DFT results

formula, symmetry, case, theory, remark, result
orthorhombic Ni2Mg, #62, lattice fixed to that of MgPd2, r2SCAN meta-GGA, -, mean NN distance 2.508 Å; mean bond length between the Ni site and its 12 nearest neighbours 2.780 Å
monoclinic CuAsSe4, #12, under +5.4% shear between [100] and [010], DFT (PBEsol), -, mean NN distance 2.497 Å; minimum distance from Cu to its nearest neighbors 2.464 Å; longest Cu–X distance (X = first-shell neighbor) 2.627 Å
orthorhombic In2Mg3Ge3, #71, lattice fixed to that of Mg3In2Sn3, r2SCAN meta-GGA, "doubtful: a control may not isolate what it is meant to, or may not be quite as described", mean NN distance 3.083 Å; mean bond length between the Ge site and its 12 nearest neighbours 3.206 Å
rhombohedral MnSr2Br6, #148, lattice fixed to that of Ca2MnBr6, r2SCAN+rVV10, -, mean NN distance 2.738 Å; mean bond length between the Sr site and its 6 nearest neighbours 3.039 Å
tetragonal ZnNi3Sr2Ge4, #115, lattice fixed to that of Sr2Pt3ZnGe4, r2SCAN meta-GGA, -, mean NN distance 2.694 Å; mean first-shell distance at the Ni site 2.526 Å
cubic TaSrO3, #221, lattice fixed to that of SrVO3, r2SCAN meta-GGA, -, mean NN distance 2.073 Å; mean bond length between the Ta site and its 6 nearest neighbours 1.914 Å
MnCo4Te6, R-3, "-3% biaxial strain in the (0001) plane, other dimensions held", DFT (PBEsol), not the ground state, mean NN distance 2.499 Å; minimum distance from Te to its nearest neighbors 2.483 Å; longest Te–X distance (X = first-shell neighbor) 2.587 Å
orthorhombic Ni3Ti3GeSi2, #44, lattice fixed to that of Ti3Pt3GeSi2, r2SCAN meta-GGA, -, mean NN distance 2.512 Å; mean bond length between the Ni site and its 8 nearest neighbours 2.554 Å
trigonal V6N, #162, lattice fixed to that of Mn6N, DFT (PBEsol), -, mean NN distance 1.849 Å; mean first-shell distance at the V site 1.849 Å
trigonal GaZn2Y3, #164, "(0001)-plane biaxial strain: +2.4%, cell clamped out of plane", r2SCAN meta-GGA, -, mean NN distance 3.040 Å; minimum distance from Y to its nearest neighbors 3.014 Å; longest Y–X distance (X = first-shell neighbor) 3.630 Å
rhombohedral As2O3, #160, "uniaxial strain ∥ [1-100]: -3%, transverse dimensions constant", HSE06+D3, -, mean NN distance 1.781 Å; minimum distance from As to its nearest neighbors 1.777 Å; longest As–X distance (X = first-shell neighbor) 1.787 Å
Co5Ni2Si2Ge2, P3m1, "+2% uniaxial strain along [11-20], other dimensions held", DFT (PBEsol), -, mean NN distance 2.312 Å; minimum distance from Si to its nearest neighbors 2.240 Å; longest Si–X distance (X = first-shell neighbor) 2.646 Å
orthorhombic Pb2CSn, #40, "(001)-plane biaxial strain: +1.5%, cell clamped out of plane", r2SCAN meta-GGA, -, mean NN distance 2.230 Å; minimum distance from Sn to its nearest neighbors 2.145 Å; longest Sn–X distance (X = first-shell neighbor) 2.145 Å
orthorhombic Zn3PbSe3Te, #25, lattice fixed to that of PbCd3Se3Te, HSE06 hybrid DFT, -, mean NN distance 2.682 Å; mean bond length between the Zn site and its 4 nearest neighbours 2.698 Å
orthorhombic GeSiO4, #43, "uniaxial strain ∥ [001]: +3%, transverse dimensions constant", r2SCAN meta-GGA, -, mean NN distance 1.639 Å; minimum distance from Si to its nearest neighbors 1.613 Å; longest Si–X distance (X = first-shell neighbor) 1.632 Å
tetragonal Al3FeSc4, #123, "(001)-plane biaxial strain: +2.4%, cell clamped out of plane", r2SCAN meta-GGA, -, mean NN distance 2.892 Å; minimum distance from Al to its nearest neighbors 2.957 Å; longest Al–X distance (X = first-shell neighbor) 3.676 Å
orthorhombic Al2CdO4, #74, lattice fixed to that of CdFe2O4, HSE06 hybrid DFT, -, mean NN distance 1.946 Å; mean first-shell distance at the Al site 1.990 Å
monoclinic AlKSe2, #15, lattice fixed to that of KFeSe2, DFT (PBEsol), -, mean NN distance 2.584 Å; mean bond length between the Al site and its 4 nearest neighbours 2.367 Å
monoclinic VAlO3, #12, uud state, DFT (PBEsol), -, mean NN distance 1.875 Å
Ag2CrO2, P-3m1, spins 120° spiral, DFT (PBEsol), -, mean NN distance 2.061 Å
orthorhombic NbKO3, -, under +1.5% shear between [001] and [100], HSE06 hybrid DFT, -, mean NN distance 2.047 Å; minimum distance from Nb to its nearest neighbors 1.855 Å; longest Nb–X distance (X = first-shell neighbor) 2.204 Å
monoclinic Ga4Pd2Cu2Y3, #8, "(001)-plane biaxial strain: +4.5%, cell clamped out of plane", r2SCAN meta-GGA, -, mean NN distance 2.716 Å; minimum distance from Pd to its nearest neighbors 2.591 Å; longest Pd–X distance (X = first-shell neighbor) 3.228 Å
CaAu2SiS4, I222, on the lattice of SrAu2SiS4, HSE06 hybrid DFT, -, mean NN distance 2.293 Å; mean bond length between the Ca site and its 4 nearest neighbours 2.928 Å
Ti3MoIr4, R-3m, on the lattice of Ti3MoCo4, r2SCAN meta-GGA, -, mean NN distance 2.470 Å; mean first-shell distance at the Ir site 2.685 Å